Calculated properties

| formula | symmetry | system | method | remark | result |
|---|---|---|---|---|---|
| C at the coincidence interface of Rh(111) with cubic (3C) SiC(111) terminated by Si | - | one solute atom per 0.75 nm², matched at 4:3 surface cells, rotated by 30°, SiC strained by 0.7% and 0.7% | DFT-r2SCAN | this method missed its lab check; an idealized interface, with no sites tried inside the SiC; the conductor would break within itself first | change in Griffith work of interfacial separation per solute atom (Rice-Wang, negative if embrittling), solute on the rhodium fracture surface -0.36 eV; Δ(2γ_int), solute on the Rh fracture surface -0.08 J m-2 |
| single Ag adatom on a 3% biaxially stretched Ag(111) surface | - | - | DFT-PBEsol | the same calculation in r2SCAN+rVV10 missed its lab check on metal adatoms | ΔE_ads from the free atom (negative = exothermic) -2.314 eV |
| one additional Cl atom incorporated in an amorphous Ta2N matrix | - | in one cell, at the most stable site, with nearby atoms Ta 2.44, Ta 2.46, Ta 2.50, Ta 2.72 Å away, without zero-point energy | PBEsol on rescaled r2SCAN geometries | not checked against measurements; a cell of the glass isn't fully settled; a learned potential made the glass | solution energy per atom at the most stable site relative to Cl2 gas -0.85 eV |
| the aqueous cleavage of the Si-N bond of Si(NH2)2F-NHSiH3 (a cluster model of silicon nitride) by F⁻ | - | 4 further explicit waters, etchant at 1 mol/L, a second alternative to the lowest path found, associative path | r2SCAN-D4/SMD//B3LYP-D4 | this method missed its lab check; ωB97M-V's Si-N barriers are far below those from measured etch rates | Gibbs free energy barrier at 25 °C (largest rise from the reactants or any preceding minimum) 73.1 kJ mol⁻¹ |
| Hf0.5Zr0.5O2 in the polar orthorhombic Pca2_1 structure doped with Si at 6.25% of cation sites and containing uncompensated O vacancies at 3.12% of O sites | - | stress-free, one quasi-random Hf15Zr15Si2O62 cell, uniform polarization reversal with oxygen crossing the cation planes, through Pbcm | HSE06 on r2SCAN+rVV10 geometries | the polar phase is strongly distorted | theoretical E_g (at the transition state) 1.72 eV |
| diamond cubic Si | Fd-3m | vacancy of Si next to interstitial Cl, net spin 1 μB at charge +2 and 0 μB at charge +1 | DFT-r2SCAN | may be a broken-symmetry spin state; one charge would lose its carrier to a band; such barriers missed their lab check, and real ones can be far lower | classical hole trapping barrier from configuration-coordinate potential energy curves, defect charge +1 before capture 0.07 eV; Marcus activation energy for hole capture by the defect in charge state +1 0.07 eV |
| gas-phase dissociation GeH3(OiPr)⁺ → GeH2(OiPr) + H⁺ | - | - | ωB97M-V//ωB97X-D3(BJ) | not checked against measurements | dissociation energy D_0 7.71 eV |
| clean monoclinic HfO2(-111) surface | - | surface O atom (bonded to 2 Hf, and to Si of the adsorbate; 0.1 Å above the adsorbate-free surface's top heavy atom) beside reacted SiMe3(NHSiMe3) (split into C3H9Si (on O) and C3H10NSi (on Hf)), coverage 0.76 per nm² | PBEsol ΔSCF on r2SCAN+rVV10 geometries | its lab check passed, but had no case like this; other products may be lower | O 1s core-electron binding energy (CEBE) from the adsorbate-free substrate's vacuum level on a scale anchored to one measured line 536.33 eV; O 1s CLS relative to the substrate component 0.68 eV |
| a-SiO2 (4.1 OH/nm²) | - | band of the bend of OH bonded to Si (mixed with the motion of the slab's own bonds; Si-O stretch of OH bonded to Si; the 3rd highest in wavenumber of 4 such; one mode per cell) at the reacting site before the step O-H* + Hf(NEtMe)4 → O-Hf(NEtMe)3* + HNEtMe, 1.5 nm² cell | rev-vdW-DF2 | such values missed their lab check in r2SCAN+rVV10; one small patch, and a learned potential made the glass; less sure, as it couples to atoms that were held | harmonic frequency ω 851 1/cm |
| dissociation of adsorbed CH3N into CH3* and N* on Al-terminated Al3Ta(110) | - | - | r2SCAN+rVV10//rev-vdW-DF2 | not checked against measurements | energy of reaction with all species adsorbed separately 0.42 eV |
| Ga-doped SiGe (F-43m, 2.2×10²⁰ cm⁻³, 0.926% of Si sites substituted) | - | ordered alloy, periodic array of neutral dopants, at the undoped r2SCAN lattice, no spin-orbit coupling | LAK on r2SCAN geometries | the same calculation in HSE06 missed its lab check | theoretical bandgap shift of the undoped host with the same number of holes and a uniform compensating background 0.004 eV; hole optical mass in the jellium-doped pure host at equal carrier density 0.305 m_e; unscreened free-carrier plasma energy of the dopant-free host under p-type jellium doping to the same carrier concentration 0.991 eV |
| clean Si0.5Ge0.5(001)-(2×1), coherently strained to the Si lattice constant (−2.0%) | - | reaction SiH4(g) → SiH3* + H* (dissociative adsorption) at the two atoms of one dimer (bare Ge and bare Ge), 2.36 nm² cell | r2SCAN+rVV10 | not checked against measurements; one random arrangement of the alloy | E_ads of the unreacted molecule (negative = bound) -0.34 eV; ΔE_rxn from the separated reactants to the product -1.53 eV |